Computed values

According to r2SCAN+rVV10, the band of the O-H stretch of weakly hydrogen-bonded OH bonded to Si (3 modes per cell) at the reacting site after the step O-SiMe3* + WF6 → O-WF5* + SiMe3F (earlier: SiMe3(NMe2) binds at O-H and loses NMe2 as HNMe2) on α-cristobalite SiO2(101) with 4.9 single silanols per nm² (1.6 nm² cell) (remark: not checked against measurements; the product may have lower forms) has an I_IR per cell (E ⊥ surface) of 68 km/mol. At the r2SCAN+rVV10 level, the band of the Si-N stretch of NH bonded to Mo and Si (mixed with the Mo-N stretch of NH bonded to Mo and Si; the higher in wavenumber of 2 such; one mode per cell) at the reacting site after the step N-H* + MoO2Cl2 → N-MoO2Cl* + HCl on silicon (100)-(2×1) surface with one NH2 group and one hydrogen atom per dimer and the groups lined up on one side of the row (1.2 nm² cell) (remark: not checked against measurements; the product may have lower forms) shows an I_IR per cell (E ⊥ surface) of 70 km/mol.